DFT results

Task: estimate the HSE06 result for the point defect Ta_{i} in monoclinic HfO2 (charge +2, spin 1/2, about C1 symmetry, nucleus: O with 4 Hf at 2.15 to 2.46 Å, 1 Ta at 2.39 Å and 1 O at 2.41 Å, 2.39 Å from the atom with the most spin).
Answer: smallest-magnitude principal value of the ¹⁷O hyperfine tensor -10.1 MHz, ¹⁷O HFC principal value Aii (second largest in magnitude) -10.8 MHz, oxygen-17 hyperfine interaction tensor eigenvalue farthest from zero -13.0 MHz and core-polarization contribution to the ¹⁷O isotropic hyperfine coupling constant -0.07 MHz

Task: estimate the HSE06 result for Ge on Si's site next to interstitial H in α-quartz SiO2 [P3221] (charge 0, spin 1/2, about C1 symmetry, nucleus: O with 1 Si at 1.62 Å and 1 Ge at 1.80 Å, 1.8 Å from the atom with the most spin) (remark: this charge is never the stable one).
Answer: smallest-magnitude principal value of the ¹⁷O hyperfine tensor -38.2 MHz, ¹⁷O HFC principal value Aii (second largest in magnitude) -38.9 MHz, oxygen-17 hyperfine interaction tensor eigenvalue farthest from zero -96.0 MHz and core-polarization contribution to the ¹⁷O isotropic hyperfine coupling constant 14.8 MHz